Computed values

When CsTiO₆I (P312, trigonal) is calculated with r2SCAN meta-GGA, the mean electron mass is 0.87 m_e.